gaseous (CH2SiH3)2⁺, doublet, cation of: 1,4-disilabutane; ωB97X-D3(BJ); zero-point energy correction 2.852 eV